First-principles data

Pd6Ag2Ge (palladium silver germanide) [P-62m, No. 189] by DFT (r2SCAN) => 4p orbital population per Ge atom (occupied states) 2.5, occupied Ge 4p band center relative to the Fermi level -4.81 eV
SrTeS2 [C2/c, No. 15] by r²SCAN+rVV10 => band gap pressure coefficient -27.3 meV/GPa, calculated volume deformation potential of the band gap aV 0.73 eV, calculated change in the smallest direct energy gap per unit volumetric strain -0.16 eV, K 26.8 GPa
Ga2Ti2O7 (gallium titanium oxide) [P2_1/c, No. 14] by DFT (r2SCAN) => 2p orbital population per O atom (occupied states) 4.9, VBM-referenced center of mass of the occupied O 2p partial DOS -2.26 eV
Zr-Ru-Al compound ZrRuAl2 [P4/mmm, No. 123], 99Ru Mössbauer spectrum by DFT (r2SCAN) => ruthenium isomer shift referenced to metallic ruthenium -0.42 mm/s, electric quadrupole interaction parameter eQV_zz for ruthenium 0.21 mm/s, main component Vzz of the EFG tensor at Ru 2.67 ×10²¹ V/m², η of the EFG at Ru 0.00